Computed values

Compound & Symmetry & Method & Result \\
\hline
cubic YIrP & #198 & DFT (r2SCAN) & formation energy from the elements -1.36 eV/atom \\
tetragonal LiPbSn₂ & #123 & linear response in PBEsol & electron-phonon mass enhancement parameter λ 0.82 \\